Within r²SCAN+U, Gd2VO5 in P21/m is found to have a formation energy from the elements of -3.38 eV per atom.
Within r²SCAN+rVV10, K16LiMgV8Mn6H48 in Fm-3m, no. 225 is found to have a formation energy from the elements of -0.25 eV per atom.
Li2SrCr2Se5 in P1, no. 1 was studied in r2SCAN meta-GGA, where its formation energy from the elements equals -1.33 eV per atom.
Ni4SbAs3 in Cmcm was studied in DFT (PBEsol), where its formation energy from the elements equals -0.31 eV per atom.